Computed values

MACE-MPA-0 (machine-learned potential) run on HfTa2MoC4 (space group R3m) finished: Hill-averaged shear modulus G_H = 199.9 GPa, VRH Young's modulus = 502.4 GPa, elastic modulus C11 = 600.8 GPa, elastic modulus C12 = 207.1 GPa, elastic modulus C13 = 229.5 GPa, elastic modulus C33 = 563.1 GPa
DFT (r2SCAN) run on austenite (Fe) (remark: not the ground state) finished: net spin moment = 2.84 μB per atom; vs experiment: Fe (fcc, Fm-3m): saturation moment per atom = 2.5 μB (film, metastable fcc, epitaxial, high-spin, lattice constant 3.65 A)
DFT (r2SCAN) run on La3Sn (space group Pm-3m) (remark: doubtful) finished: Fermi velocity averaged over the Fermi surface = 3.406 10⁵ m/s
PBE+U run on CuCoGeO4 (space group Imma) finished: volume = 10.7 A^3/atom
DFT-PBE run on CdHg3STe3 (space group Pmm2), +2.25% [100] uniaxial strain finished: wavenumber of the lowest-lying optical phonon at the Brillouin zone centre (negative if imaginary) = 14.10 cm-1
DFT-PBEsol run on K2Sb2TiS6 (space group P-3) finished: incompressibility = 35 GPa
DFT-PBEsol run on PbSi9 (space group C2) finished: a = 8.890 Å, cell parameter along the b axis = 6.988 Å, cell parameter along the c axis = 5.341 Å, density = 4.613 g cm⁻³, average nearest-neighbor distance ⟨d_NN⟩ = 2.507 Å, ∠(a, c) of the conventional cell = 93.52 °
MACE-MPA-0+D3(BJ) (machine-learned potential) run on ZnPbSn2O6 (space group Cm) (remark: without LO-TO splitting) finished: highest-frequency Γ mode without LO–TO splitting = 653 cm-1
hybrid DFT (HSE06) run on PtMoSe2Te2 (space group P3m1) finished: calculated band gap E_g = 0.00 eV
DFT-PBEsol run on Cu4S2SeTe (space group R3m) finished: volume = 19.6 A^3/atom
DFT (LDA) run on Nb3AlC2 (space group P6_3/mmc) finished: N(E) within ~0.4 eV of E_F = 0.303 states/eV per atom
DFT-PBEsol run on Zr3Ge3N8 (space group Imm2), -1% [001] uniaxial strain finished: effective mass of electrons = 0.25 m0